At the DFT (r2SCAN) level, Cr2SbTe6 [P-31m, no. 162] (remark: not the ground state; without LO-TO splitting) shows a maximum zone-center phonon frequency (no LO-TO splitting) of 230 cm^-1.
At the DFT (r2SCAN) level, a Fe_Ni center in Mg4NiCu2 [R-3m, no. 166] (1 out of 4) shows a DOS within ~0.4 eV of EF of 0.383 states/eV per atom, a spin polarization around the Fermi energy of -7.00 %, a total spin magnetic moment of the cell of 2.557 Bohr magnetons and a maximum site-projected spin moment of 3.050 Bohr magnetons.
According to rMS-RPBEl, a Pt_Ru center in VRuCoSi3 [R3m, no. 160] (1 out of 4) has a DOS within ~0.4 eV of EF of 0.593 states/eV per atom.
At the r²SCAN+rVV10 level, L21 MnRu2Sn(110) surface (t_film = 6.5 Å) (remark: not the ground state) shows a DOS within ~0.2 eV of EF of 0.898 states/eV per atom and a maximum site-projected spin moment of 4.028 Bohr magnetons.
At the DFT (r2SCAN) level, MgInGaO4 [Imma, no. 74] shows an a of 6.030 Å, a cell length b of 6.149 Å and a length of lattice vector c of 8.552 Å.
At the DFT (r2SCAN) level, As substituting for Te (site 1 of 5) in Pb6SnSe2Te5 [I4mm] (20% As) shows a calculated maximum gap around the Fermi energy of 0.473 eV and a calculated highest occupied to lowest unoccupied eigenvalue gap of 0.000 eV.
According to DFT (r2SCAN), the (101) surface of Ni4Cu5 [I4/mmm] (9.5 Å film) has a net magnetization of 0.2 μ_B/atom.
At the DFT (r2SCAN) level, Zr5C3N2 [C2/m, no. 12] shows an a of 5.708 Å, a cell length b of 3.297 Å and a length of lattice vector c of 13.62 Å.